Formula, Symmetry, System, Functional, Remark, Result, experiment
Ta4W3, I4/mmm, "neutral W vacancy (next to 8 Ta), 35-atom cell", HSE06, -, "near-Fermi-level density of states (DOS, window half-width ≈ 0.4 eV) 0.701 states/eV per atom", -
LuO2, "C2/m, #12", "substitutional Ti impurity at the Lu site, on 1 of 8 sublattice sites", SCAN+rVV10, -, M_tot per cell 1 μB; maximum local spin moment 0.248 μB, -
Ce2Pd2Pb, P4/mbm, "(100) surface, 3.9 Å film", HSE06, -, "near-Fermi-level density of states (DOS, window half-width ≈ 0.2 eV) 1.129 states/eV per atom", -
Ti2MoSb, "P4/mmm, #123", "(110)-oriented surface, 9.6 Å thick layer", HSE06, doubtful: it includes the strain energy of another functional's geometry, surface energy per unit area 1.45 J/m2, -
ordered In0.25Ga0.5Al0.25As, "Pm, #6", "substitutional Ge impurity at the Al site, on 1 of 4 sublattice sites", r²SCAN, -, theoretical largest spacing between adjacent energy levels near the Fermi level 0.408 eV; theoretical HOMO-LUMO gap 0.000 eV, -
wurtzite-stannite Ag2ZnSiS4, -, "(010)-oriented surface, 13.8 Å thick layer", mBEEF, -, theoretical bandgap 2.20 eV, bulk Ag2ZnSiS4 (Pc): optical gap = 3.28 eV
CoRhF6, "R-3, #148", "(11-20)-oriented surface, 5.0 Å thick layer", HSE06, -, maximum local spin moment 3.129 μB, -
ordered Mg0.2Hg0.4Zn0.4Se, "I-4m2, #119", "(100)-oriented surface, 4.2 Å thick layer", PBEsol, -, electron affinity (EA) 3.90 eV, -
Zr3MoC2N2, "P1, #1", -, PBEsol, -, "near-Fermi-level density of states (DOS, window half-width ≈ 0.4 eV) 0.374 states/eV per atom", -
Cs2LaAgI6, -, "(10-10)-oriented film, with a thickness of about 7 Å", HSEsol, -, theoretical bandgap 3.57 eV, -
ZrBr2I2, P-1, "neutral Br vacancy, 30-atom cell, from the pure elements", HSE06+D3(BJ), doubtful: it includes the strain energy of another functional's geometry, defect formation energy 2.96 eV, -
Mn12Ge2SnSi, Fm-3, -, r2SCAN+rVV10, -, atomic volume 15.0 Å3/atom, -
Sr2OI2, "Ibam, #72", "substitutional Te impurity at the I site, on 1 of 12 sublattice sites", TM, -, M_tot per cell 1 μB; maximum local spin moment 0.368 μB, -
YCuP, P-6m2, "(11-20) surface, 7.8 Å film", r2SCAN+SOC, -, surface energy per unit area 1.60 J/m2, -
tetragonal yttrium niobate, "I41/a, #88", "(101)-oriented surface, 4.7 Å thick layer", PBEsol, -, ionization potential 5.84 eV, -
LiCdInSe3, "Cm, #8", "(010)-oriented surface, 10.5 Å thick layer", r²SCAN, -, ionization potential 6.11 eV, -
Zr2Ni2Sn, "P42/mnm, #136", "(100)-oriented surface, 3.5 Å thick layer", r²SCAN, -, electron work function 3.72 eV, -
SrYAuSe3, P21/m, "(010) surface, 8.2 Å film", r2SCAN+D3(BJ), -, theoretical Eg^dir 2.269 eV, -
ordered Ge0.25Si0.75, "P-4m2, #115", -, HLE17, -, theoretical largest spacing between adjacent energy levels near the Fermi level 1.399 eV; theoretical HOMO-LUMO gap 1.399 eV, -
Ca2CdBi2, "Cmc21, #36", "(100)-oriented surface, 9.5 Å thick layer", HISS, -, theoretical bandgap 0.77 eV, -
ZnVO3, Cmcm, -, LDA, -, maximum local spin moment 1.101 μB, -
copper molybdate-III, -, "(010)-oriented surface, 4.8 Å thick layer", HSE06, not the ground state; doubtful: two programs disagree under PBEsol, maximum local spin moment 0.776 μB, -
PtSbSe, "Pmn21, #31", -, PBEsol, -, bulk elastic modulus 113 GPa, -
ordered Ge1.5Si1.5N4, "Cc, #9", "neutral Si monovacancy (site 1 of 3), periodic cell with 28 atoms", MGGAC, -, M_tot per cell 3.998 μB; maximum local spin moment 0.719 μB, -